DFT results

1. gaseous Ti(GeH3)(NMe2)3⁻, doublet, anion of: tris(dimethylamido)(germyl)titanium: ωB97X-D3(BJ) largest N–Ti–N bond angle 112 degrees